DFT results

Formula & Case & Theory & Remark & Nearest-neighbour distance from the molecule's Al to inhibitor N [Å] & z(Al, precursor) − z(top heavy atom, undisturbed layer) [Å] & Bader charge of the adsorbate [e] \\
\hline
OH-terminated amorphous SiO$_2$ (4.1 OH nm⁻²) & isopropoxodimethylaluminium adsorbed on a full inhibitor layer of bis(dimethylamino)dimethylsilane (bound by SiMe2(NMe2)2 + H* → SiC4H12N* + C2H7N; 2.1 per nm²), 1.45 nm² supercell & r2SCAN+rVV10 & one patch of a glass that a learned potential made; the slab has a lower form & 2.04 & 1.7 & 0.00 \\